Simulation summary

Compound & System & Functional & Remark & Result \\
\hline
melt-quenched amorphous InGaZnO4 (quench rate 270 K/ps) & O atom (bonded to 1 In and 3 Zn; 3.32 Å from the defect) at an O vacancy holding one H (charge -1; as H on metal; the missing O was bonded to 1 In, 1 Ga and 2 Zn; nearest metals Zn at 1.8 Å, In at 2.0 Å, Ga at 2.2 Å, Zn at 2.3 Å and In at 3.4 Å) & HSE06 on r2SCAN geometries & such values missed their lab check; a learned potential made the glass; it may ionize in a larger cell; metals trap two of the electrons, and in HSE06 such forms are almost never as stable as charge +1; includes a lasting rearrangement of the glass & ¹⁷O quadrupolar coupling constant C_Q 2.71 MHz \\
amorphous Si3N4 bearing 4.3 NH2 groups and 4.3 NH groups per square nanometer & O atom (bonded to N and Si of the surface) of adsorbed atomic O, 0.86 nm⁻² coverage & r2SCAN ΔSCF on r2SCAN+rVV10 geometries & its lab check passed, but had no case like this; one small patch, and a learned potential made the glass; the surface is metastable, as it has a lower form; a bond of the surface opens; less sure, as electrons probably drifted into a level that the hole pulls down & binding energy Eb of the oxygen 1s level with respect to the vacuum level of the surface without adsorbates (calibrated to one measured line) 535.86 eV \\
amorphous indium zinc oxide with an atomic In:Zn ratio of 1:2 & O atom (bonded to 2 In and 2 Zn; to 2 In and 1 Zn without the defect; 2.53 Å from the defect) at interstitial H (charge -1; as a hydroxyl; nearest metals Zn at 2.5 Å, Zn at 2.5 Å, Zn at 2.6 Å, Zn at 2.6 Å and In at 2.7 Å) & r²SCAN & such values missed their lab check; a learned potential made the glass; it may ionize in a larger cell; metals trap two of the electrons, and in HSE06 such forms are almost never as stable as charge +1 & ¹⁷O quadrupolar coupling constant C_Q 2.85 MHz; EFG asymmetry parameter η 0.42 \\
HfO2/Ga-terminated GaAs(001) & O atom (bonded to 4 Hf at 2.15 to 2.35 Å; 5.6 Å into the amorphous HfO2 from the interface) in a stack & HSE06 ΔSCF & atoms' shifts narrowly missed their lab check; one small model of the interface & oxygen 1s binding energy minus its average over the interior of the amorphous HfO2 layer 0.04 eV \\
product complex of the gas-phase reaction HN(CH3)2 + Si(OH)3(Si(OH)3) → SiH(OH)3 + Si(OH)3(N(CH3)2) & singlet; second reactant: a molecular model of an oxygen vacancy, which is an Si-Si bond; surface modeled: silica & ωB97X-D3(BJ) & - & entropy relative to the separated reactants at 298 K and 1 bar -178.6 J/(mol K); net charge of the first reactant fragment from Hirshfeld population analysis -0.14 e \\
H adatom on clean Al(111) & adsorbate density 0.91 nm^-2 & RPA@PBEsol//r2SCAN+rVV10 & not checked against measurements & adsorption energy, negative when adsorption is favourable -2.02 eV \\
gas-phase reaction TaF → Ta + F & - & PBE0-D3(BJ) & spin-orbit coupling is treated only roughly & interatomic distance from tantalum to the fluorine atom of the leaving ligand in the reactant 1.802 angstrom; total Mayer-Wiberg bond order to the leaving ligand 1.10; relaxed force constant of the bond that breaks 537 N/m; Q_Bader(L), L = leaving ligand, reactant geometry -0.66 e; ΔE_elec for dissociation into unrelaxed fragments 589 kJ/mol \\
benzene adsorbed on α-cristobalite SiO2(101) with 2.4 OSiMe3 and 2.4 OH per nm² & molecularly adsorbed at 0.61 per nm² & rev-vdW-DF2//r2SCAN+rVV10 & not checked against measurements; one of several forms of this termination & adsorption energy, negative when adsorption is favourable -0.45 eV \\